HfZrCTe in #186 / HSEsol / density of states within about 0.4 eV of the Fermi level 0.218 states/eV per atom
LiLa2FeO6 in R-3, In substituting for Li, 1 in 4 / r²SCAN (remark: not the ground state) / substitution energy 1.1 eV
zirconium titanium tungsten silicide Zr₃TiWSi₃ in #188, Hf substitutional on Ti (Hf_Ti), site fraction 1/4 / r²SCAN+SOC / density of states within about 0.4 eV of the Fermi level 0.548 states/eV per atom
V-Fe-Ni-Zn compound V₂FeNi₃Zn₆ in #107 / GGA-PBEsol (remark: doubtful) / density of states within about 0.4 eV of the Fermi level 0.746 states/eV per atom / spin polarisation near the Fermi level -24.08 % / largest spin moment on one atom 2.360 μB / energy of mixing from VNi2Zn3 and VFe2Zn3 in the P4/mmm structure 28.15 meV/atom
yttrium zirconium phosphide Y₂ZrP₃ in #139, (100) facet, thickness t = 9.7 Å / r²SCAN+SOC (remark: doubtful: it includes the strain energy of another functional's geometry) / surface energy 1.5 J/m²
Sc-In compound ScIn in #123, Zr substitutional on Sc (Zr_Sc), site fraction 1/16 / PET-OMAD-S (machine-learned potential) / substitution energy 0.3 eV
Y-Cu-Al compound Y₃Cu₂Al in #123 / r²SCAN+D3(BJ)-ATM / energy of formation -0.3 eV per atom
Mo4BSi in P4/mcc, (101) surface, 7.4 Å film / HSE / theoretical band gap 0.0 eV
Fe-Co-Pt compound Fe₂CoPt in #119, (100) facet, thickness t = 7.2 Å / r²SCAN / work function 4.4 eV
Zn2BiSbN4 in Pmn21 / r²SCAN / volume 15 Å³ per atom
lead tin mercury telluride Pb₂Sn₃HgTe₆ in #2, Sb substitutional on Pb (Sb_Pb), site fraction 1/6 / TM (remark: doubtful: the cells may differ in a second way, such as a distortion that only some of them made, so their differences needn't come from the stated change) / density of states within about 0.4 eV of the Fermi level 0.242 states/eV per atom
SrHOCl in P63mc, Te substituting for Cl, 1 in 8 / r²SCAN / lattice constant a 4.157 Å / lattice constant c 10.29 Å / mean distance from the doped site to its 13 nearest neighbours 3.319 Å / change in volume per atom 3.767 %